compound  system  method  remark  result
a shorted capacitor of polar (Pca21) ZrO2 (001) between Nb(110) electrodes  8 cation planes thick, bcc Nb strained to fit the film, abrupt single-domain model, polarization counted from cubic fluorite  TASK on r2SCAN+rVV10 geometries  not checked against measurements  normal component of the electric field within the film (negative if directed against the polarisation) -2.1 MV/cm
a shorted capacitor of tetragonal (P4mm) BaTiO3 (001) between TiC(001) electrodes  16 cation planes thick, ending in TiO2 below and BaO above, rock-salt TiC strained to fit the film, abrupt single-domain model, polarized toward the top interface  LDA on r2SCAN+rVV10 geometries  not checked against measurements; the electrode is strained by up to 8.2%; a band edge may be pinned at the Fermi level  normal component of the electric field within the film (negative if directed against the polarisation) -1.6 MV/cm
polar orthorhombic HfO<sub>2</sub>(001) thin film (space group Pca2_1) with cobalt-terminated CoSi<sub>2</sub>(001) top and bottom electrodes shorted together  film thickness 8 cation planes, fluorite-structured CoSi<sub>2</sub> strained in-plane to match the film, atomically sharp interfaces, single-domain state, P measured from cubic fluorite  r2SCAN+rVV10  not checked against measurements; the electrode is strained by up to 5.6%  normal component of the electric field within the film (negative if directed against the polarisation) 7.2 MV/cm
shorted FeCAP made of (111)-oriented Pca21 Hf<sub>0.5</sub>Zr<sub>0.5</sub>O<sub>2</sub> and Ru(0001) electrodes  6 cation planes thick, ordered alloy, hcp Ru strained to fit the film, abrupt single-domain model, polarization counted from cubic fluorite, with 1/2 O removed and 1/2 N added for each outermost cation at its top interface, polarized toward the top interface  LDA on r2SCAN+rVV10 geometries  not checked against measurements  normal component of the electric field within the film (negative if directed against the polarisation) -0.8 MV/cm
shorted FeCAP made of (001)-oriented Pca21 Hf<sub>0.5</sub>Zr<sub>0.5</sub>O<sub>2</sub> and W(110) electrodes  8 cation layers thick, ordered alloy, bcc W strained to match the film, abrupt interfaces, single domain, polarization relative to cubic fluorite, 1/6 extra O per outermost cation at the top interface, P pointing away from that interface  PBEsol on r2SCAN+rVV10 geometries  not checked against measurements  normal component of the electric field within the film (negative if directed against the polarisation) 1.5 MV/cm
shorted FeCAP made of (001)-oriented Pca21 Hf<sub>0.5</sub>Zr<sub>0.5</sub>O<sub>2</sub> and (111)-oriented, titanium-terminated TiN electrodes  8 cation planes thick, ordered alloy, rock-salt TiN strained to fit the film, abrupt single-domain model, polarization counted from cubic fluorite, with Ti in place of all the outermost cations at its top interface, polarized away from the top interface  RPBE on r2SCAN+rVV10 geometries  not checked against measurements; the film became distorted at an interface  normal component of the electric field within the film (negative if directed against the polarisation) -4.4 MV/cm
a shorted capacitor of monoclinic (P21/c) ZrO2 (001) between W(110) electrodes  8 cation planes thick, clamped to the polar phase's lattice, twofold axis a along the polar phase's long axis, bcc W strained to fit the film, abrupt single-domain model  LDA on r2SCAN+rVV10 geometries  not checked against measurements  OOP electric field magnitude in the film 0.0 MV/cm
shorted FeCAP made of (001)-oriented Pca21 Hf<sub>0.5</sub>Zr<sub>0.5</sub>O<sub>2</sub> and Pd(111) electrodes  8 cation planes in the ordered alloy film, lattice mismatch taken up by straining the fcc palladium, sharp-interface monodomain model, polarization relative to the cubic fluorite parent  TASK on r2SCAN+rVV10 geometries  not checked against measurements; the electrode is strained by up to 5.4%  normal component of the electric field within the film (negative if directed against the polarisation) 2.1 MV/cm
short-circuited TaN(111)/GaN(0001)/TaN(111) capacitor with a wurtzite film and N-terminated electrodes  single-domain slab with 8 cation planes, TaN in the NaCl structure strained to fit it, atomically abrupt interfaces  RPBE on r2SCAN+rVV10 geometries  not checked against measurements; an electrode reconstructed  normal component of the electric field within the film (negative if directed against the polarisation) -1.5 MV/cm
a shorted capacitor of polar (Pca21) Hf0.5Zr0.5O2 (001) on W(110) and under Mo(110)  8 cation planes thick, ordered alloy, bcc W and bcc Mo strained to fit the film, abrupt single-domain model, polarization counted from cubic fluorite, polarized toward the top interface  PBEsol on r2SCAN+rVV10 geometries  not checked against measurements  normal component of the electric field within the film (negative if directed against the polarisation) -0.7 MV/cm
short-circuited TiN(111)/Al<sub>0.67</sub>Sc<sub>0.33</sub>N(0001)/TiN(111) capacitor with a wurtzite film and N-terminated electrodes  8-cation-plane alloy slab with ordered zigzag chains of the minor cation, TiN in the NaCl structure epitaxially strained to the slab, atomically abrupt contacts, no domain walls  LDA on r2SCAN+rVV10 geometries  not checked against measurements; the electrode is strained by up to 5.6%  normal component of the electric field within the film (negative if directed against the polarisation) 0.1 MV/cm
short-circuited TaN(111)/Al<sub>0.75</sub>Y<sub>0.25</sub>N(0001)/TaN(111) capacitor with a wurtzite film and Ta-terminated electrodes  8-cation-plane alloy slab with ordered zigzag chains of the minor cation, TaN in the NaCl structure epitaxially strained to the slab, atomically abrupt contacts, no domain walls  TASK on r2SCAN+rVV10 geometries  not checked against measurements; the electrode is strained by up to 7.8%; an electrode reconstructed  normal component of the electric field within the film (negative if directed against the polarisation) 2.2 MV/cm
shorted FeCAP made of (001)-oriented Pca21 HfO<sub>2</sub> and (100)-oriented, oxygen-terminated RuO<sub>2</sub> electrodes  8 cation planes thick, rutile RuO2 strained to fit the film, abrupt single-domain model, polarization counted from cubic fluorite  TASK on r2SCAN+rVV10 geometries  not checked against measurements; an electrode reconstructed; sensitive to spin  normal component of the electric field within the film (negative if directed against the polarisation) -10.6 MV/cm
Rh(111)/wz-Al<sub>0.67</sub>Sc<sub>0.33</sub>N(0001)/Rh(111) heterostructure under short-circuit conditions  8-cation-layer monodomain film, zigzag-chain ordering of the minority cation, abrupt interfaces, face-centered cubic rhodium strained to match  LDA on r2SCAN+rVV10 geometries  not checked against measurements  normal component of the electric field within the film (negative if directed against the polarisation) 0.4 MV/cm
shorted FeCAP made of (001)-oriented Pca21 HfO<sub>2</sub> and (111)-oriented, nitrogen-terminated VN electrodes  NaCl-type VN strained onto a film of 8 cation planes, sharp-interface monodomain model, polarization relative to the cubic CaF₂-type structure  RPBE on r2SCAN+rVV10 geometries  not checked against measurements; an electrode reconstructed  normal component of the electric field within the film (negative if directed against the polarisation) 8.5 MV/cm
Al(111)/wz-Al<sub>0.67</sub>Sc<sub>0.33</sub>N(0001)/Al(111) heterostructure under short-circuit conditions  10-cation-layer monodomain film, zigzag-chain ordering of the minority cation, abrupt interfaces, face-centered cubic aluminum strained to match  TASK on r2SCAN+rVV10 geometries  not checked against measurements; an electrode reconstructed  normal component of the electric field within the film (negative if directed against the polarisation) 0.9 MV/cm
MFM capacitor at 0 V (ferroelectric: tetragonal P4mm KNbO<sub>3</sub> (001), both electrodes: Pd (001))  16 cation planes from NbO<sub>2</sub> at the bottom to KO at the top, Pd (fcc) strained to the film's in-plane cell, sharp-interface monodomain model, P directed bottom to top after flipping spontaneously  r2SCAN+rVV10  not checked against measurements; carriers spilled into the film in r2SCAN+rVV10, so barriers and fields reflect a pinned band edge, not the interface  normal component of the electric field within the film (negative if directed against the polarisation) 1.6 MV/cm
W(111)/wz-AlN(0001)/W(111) heterostructure under short-circuit conditions  MFM stack with abrupt interfaces, single-domain FE of 8 cation layers, BCC tungsten strained to the FE lattice  PBEsol on r2SCAN+rVV10 geometries  not checked against measurements  normal component of the electric field within the film (negative if directed against the polarisation) -1.1 MV/cm
short-circuited metal-ferroelectric-metal stack of orthorhombic Pca2_1 HfO<sub>2</sub>(001) with NiO<sub>2</sub>-terminated LaNiO<sub>3</sub>(001) on both sides  8 cation planes thick, cubic perovskite LaNiO3 strained to fit the film, abrupt single-domain model, polarization counted from cubic fluorite  RPBE on r2SCAN+rVV10 geometries  not checked against measurements; the electrode is strained by up to 6.6%; an electrode reconstructed; a band edge is near the Fermi level in r2SCAN+rVV10, so carriers may spill into the film  normal component of the electric field within the film (negative if directed against the polarisation) -1.4 MV/cm
shorted FeCAP made of (001)-oriented Pca21 Hf<sub>0.5</sub>Zr<sub>0.5</sub>O<sub>2</sub> and Mo(110) electrodes  8 cation planes thick, ordered alloy, bcc Mo strained to fit the film, single domain, polarization counted from cubic fluorite, with Si in place of all the outermost cations at its top interface, polarized toward the top interface  RPBE on r2SCAN+rVV10 geometries  not checked against measurements; an interface reacted  normal component of the electric field within the film (negative if directed against the polarisation) -3.5 MV/cm
short-circuited metal-ferroelectric-metal capacitor of P4mm PbTiO<sub>3</sub>(001) with SrO-terminated SrRuO<sub>3</sub>(001) as the metal  13 cation planes thick, ending in TiO2, cubic perovskite SrRuO3 strained to fit the film, abrupt single-domain model, polarity named as it started  PBEsol on r2SCAN+rVV10 geometries  not checked against measurements; the film lost most of its polarization as it relaxed; sensitive to spin; a band edge may be pinned at the Fermi level  normal component of the electric field within the film (negative if directed against the polarisation) -2.0 MV/cm
wurtzite-phase AlN (0001) layer between two grounded B-terminated ZrB<sub>2</sub> (0001) contacts  8 cation layers, AlB<sub>2</sub>-type ZrB<sub>2</sub> pseudomorphic to the film, single ferroelectric domain, abrupt junctions  RPBE on r2SCAN+rVV10 geometries  not checked against measurements  normal component of the electric field within the film (negative if directed against the polarisation) 7.7 MV/cm
a shorted capacitor of wurtzite AlN (0001) between Pt(001) electrodes  8 cation planes thick, fcc Pt strained to fit the film, abrupt single-domain model  PBEsol on r2SCAN+rVV10 geometries  not checked against measurements  normal component of the electric field within the film (negative if directed against the polarisation) 0.8 MV/cm
a shorted capacitor of polar (Pca21) HfO2 (001) between N-ended ZrN(111) electrodes  8 cation planes thick, rock-salt ZrN strained to fit the film, abrupt single-domain model, polarization counted from cubic fluorite  LDA on r2SCAN+rVV10 geometries  not checked against measurements; the electrode is strained by up to 6.9%; an electrode reconstructed  normal component of the electric field within the film (negative if directed against the polarisation) 6.3 MV/cm